First-principles data

1. a 5-atom Cu cluster on Ge(100)-(2×1), with one H on each dimer atom, lowest form found, unreacted with the surface: PBEsol (remark: the same calculation in r2SCAN+rVV10 missed its lab check; rests on an intact structure that is metastable against reacting with the surface) energy per atom relative to the bulk metal 1.19 eV, binding energy per atom against free atoms (positive if bound) 2.89 eV, energy to split into adsorbed clusters of 3 and 2 atoms 1.30 eV
2. 5-atom Cu cluster on CH3-terminated Si(111), with one CH3 per top-layer Si atom, lowest form found, unreacted with the surface: rev-vdW-DF2 (remark: the same calculation in r2SCAN+rVV10 missed its lab check; may include a change of the surface itself) energy per atom relative to the bulk metal 1.79 eV, binding energy per atom against free atoms (positive if bound) 1.81 eV, energy to split into adsorbed clusters of 3 and 2 atoms 1.96 eV
3. Cu5 cluster on freestanding monolayer MoS2 with one in 16 top S atoms missing, lowest form found, unreacted with the surface: r2SCAN+rVV10 (remark: this method missed its lab check) energy per atom relative to the bulk metal 1.15 eV, binding energy per atom against free atoms (positive if bound) 2.99 eV
4. 4-atom Al cluster on bare β-Si3N4(0001), lowest form found, unreacted with the surface: r2SCAN+rVV10 (remark: this method missed its lab check; the surface is metastable, as it has a lower form) energy per atom relative to the bulk metal -0.77 eV, binding energy per atom against free atoms (positive if bound) 4.51 eV, energy to split into adsorbed clusters of 2 and 2 atoms 0.47 eV
5. supported Ru cluster of 4 atoms on α-SiO2(101) (cristobalite) with 4.9 single SiOH/nm², lowest form found, unreacted with the surface: rev-vdW-DF2 (remark: the same calculation in r2SCAN+rVV10 missed its lab check; rests on an intact structure that is metastable against reacting with the surface) energy per atom relative to the bulk metal 3.51 eV, binding energy per atom against free atoms (positive if bound) 3.65 eV, energy to split into adsorbed clusters of 2 and 2 atoms 4.80 eV
6. a 6-atom Ir cluster on TiN(111), with a full layer of NH in the places of the next N, lowest form found, unreacted with the surface: PBEsol (remark: the same calculation in r2SCAN+rVV10 missed its lab check; a larger cell may hold a lower, longer shape; an idealized termination) energy per atom relative to the bulk metal 2.94 eV, binding energy per atom against free atoms (positive if bound) 5.43 eV
7. a 2-atom Rh cluster on chlorinated monoclinic HfO2(-111), with 2.3 terminal Cl and 6.9 bridging Cl per nm², lowest form found, including any reaction with the surface: rev-vdW-DF2 (remark: the same calculation in r2SCAN+rVV10 missed its lab check; an atom lies within the surface; it reacts with the surface, and a lower structure may well be missing) energy per atom relative to the bulk metal 2.01 eV, binding energy per atom against free atoms (positive if bound) 4.10 eV
8. Pd_5 cluster adsorbed on Mo(110), lowest form found, unreacted with the surface: RPBE (remark: the same calculation in r2SCAN+rVV10 missed its lab check; this method wrongly makes the bulk metal magnetic) energy per atom relative to the bulk metal -0.74 eV